[transition-state theory on rev-vdW-DF2] a single Zn adatom on Si(111), with one Cl on each top Si atom (remark: the same calculation in r2SCAN+rVV10 missed its lab check on barriers; a barrier under about 0.01 eV isn't resolved; the prefactor is assumed, and may be tenfold off; only a scale, as the barrier is under 3 kT): rate per path of hopping in the easiest direction (25 °C) = 4.7e+12 s⁻¹, rate per path of hopping in the easiest direction (100 °C) = 6.3e+12 s⁻¹, rate per path of hopping in the easiest direction (250 °C) = 9.3e+12 s⁻¹, rate per path of hopping in the easiest direction (400 °C) = 1.2e+13 s⁻¹
[transition-state theory on PBEsol with r2SCAN+rVV10's prefactor] lone Ag adatom on 3% biaxially compressed Cu(110) (remark: not checked against measurements): rate per path of hopping in the easiest direction (25 °C) = 1.8e+07 s⁻¹, rate per path of hopping in the easiest direction (100 °C) = 1.8e+08 s⁻¹, rate per path of hopping in the easiest direction (250 °C) = 2.5e+09 s⁻¹, rate per path of hopping in the easiest direction (400 °C) = 1.1e+10 s⁻¹
[transition-state theory on PBEsol with r2SCAN+rVV10's prefactor] a single Mn adatom on Mo(211) (remark: the same calculation in r2SCAN+rVV10 missed its lab check on barriers): rate per path of hopping in the easiest direction (25 °C) = 830000 s⁻¹, rate per path of hopping in the easiest direction (100 °C) = 1.7e+07 s⁻¹, rate per path of hopping in the easiest direction (250 °C) = 5.3e+08 s⁻¹, rate per path of hopping in the easiest direction (400 °C) = 3.6e+09 s⁻¹
[transition-state theory on r2SCAN+rVV10] Mn/Os(0001) (single adatom) (remark: this method missed its lab check on barriers): rate per path of hopping in the easiest direction (25 °C) = 1e+09 s⁻¹, rate per path of hopping in the easiest direction (100 °C) = 4.9e+09 s⁻¹, rate per path of hopping in the easiest direction (250 °C) = 2.9e+10 s⁻¹, rate per path of hopping in the easiest direction (400 °C) = 7.9e+10 s⁻¹
[transition-state theory on r2SCAN+rVV10 with PBEsol's prefactor] Sn/W(211) (single adatom) (remark: this method missed its lab check on barriers; the program warned about an electronic state; the slab's magnetism may be an artefact): rate per path of hopping in the easiest direction (25 °C) = 590000 s⁻¹, rate per path of hopping in the easiest direction (100 °C) = 1.2e+07 s⁻¹, rate per path of hopping in the easiest direction (250 °C) = 3.6e+08 s⁻¹, rate per path of hopping in the easiest direction (400 °C) = 2.4e+09 s⁻¹
[transition-state theory on PBEsol with r2SCAN+rVV10's prefactor] lone Ag adatom on 3% biaxially compressed Ir(111) (remark: not checked against measurements; only a scale, as the barrier is under 3 kT): rate per path of hopping in the easiest direction (250 °C) = 1.4e+11 s⁻¹, rate per path of hopping in the easiest direction (400 °C) = 2.3e+11 s⁻¹
[transition-state theory on r2SCAN+rVV10 with PBEsol's prefactor] isolated Mn adatom on Rh(111) under 3% biaxial tensile strain (remark: not checked against measurements; the slab's magnetism may be an artefact): rate per path of hopping in the easiest direction (25 °C) = 1.7e+10 s⁻¹, rate per path of hopping in the easiest direction (100 °C) = 4.6e+10 s⁻¹